At the optB88-vdW//r2SCAN+rVV10 level, the reaction HfCp(NMe2)3 → Hf(C5H5)(NMe2)2* + NMe2* (HfCp(NMe2)3 = (cyclopentadienyl)tris(dimethylamido)hafnium) at a full inhibitor layer of butyltrihydroxysilane (bound by Si(nBu)(OH)3 → SiC4H11O3* + ½ H2; 5.1 per nm²) on Ru(0001) (clean surface) (simulation cell cross-section 1.57 nm²) (remark: not checked against measurements; a surface atom is drawn up, over an unknown barrier; from a constrained structure, not a true saddle) shows a transition-state energy relative to the separated reactants of 4.76 eV, an activation barrier relative to the adsorbed state of 5.70 eV and a ΔE_TS, inhibited minus uninhibited surface, each at its best site of 6.46 eV. At the HSE06-D3(BJ)//r2SCAN+rVV10 level, the reaction O-H* + Hf(NMe2)4 → O-Hf(NMe2)3* + HNMe2 (Hf(NMe2)4 = tetrakis(dimethylamido)hafnium) at a full inhibitor layer of butyltrihydroxysilane (bound by Si(nBu)(OH)3 + OH* → SiC4H11O3* + H2O; 4.2 per nm²) on a-HfO2 slab with 6.7 surface OH per nm² (simulation cell cross-section 1.19 nm²) (remark: not checked against measurements; from a constrained structure, not a true saddle; one patch of a glass that a learned potential made; other bonds change too; the reference layer relaxed to a lower form) shows a transition-state energy relative to the separated reactants of 5.23 eV, an activation barrier relative to the adsorbed state of 5.97 eV and a ΔE_TS, inhibited minus uninhibited surface, each at its best site of 7.29 eV. At the r2SCAN+rVV10 level, the reaction C4H12NSi* + NH3 → C4H14N2Si + H* at a full inhibitor layer of bis(dimethylamino)dimethylsilane (bound by SiMe2(NMe2)2 → SiC4H12N* + C2H6N*; 1.3 per nm²) on distorted bare cubic TaN(100) surface (simulation cell cross-section 1.54 nm²) (remark: this method missed its lab check on layers' densities and losses; from a constrained structure, not a true saddle; its electronic state is in doubt; the ideal slab's distortion is peculiar to this cell) shows a transition-state energy relative to the separated reactants of 1.71 eV. At the ωB97M-V//r2SCAN+rVV10 level, the reaction O-H* + RuCpEt(CO)2 → O-Ru(C5H5)(CO)2* + C2H6 (RuCpEt(CO)2 = dicarbonyl(cyclopentadienyl)(ethyl)ruthenium) at a full inhibitor layer of bis(dimethylamino)dimethylsilane (bound by SiMe2(NMe2)2 + H* → SiC4H12N* + C2H7N; 2.1 per nm²), less one molecule per cell, on a-SiO2 slab with 4.1 surface OH per nm² (simulation cell cross-section 1.45 nm²) (remark: not checked against measurements; one patch of a glass that a learned potential made; the reference layer relaxed to a lower form; the slab has a lower form) shows a transition-state energy relative to the separated reactants of 1.01 eV, an activation barrier relative to the adsorbed state of 1.85 eV, a ΔE_TS, inhibited minus uninhibited surface, each at its best site of 0.95 eV, a final-state energy with products adsorbed, relative to reactants at infinite separation of -0.83 eV and an overall reaction energy, separated reactants to separated products of -0.58 eV.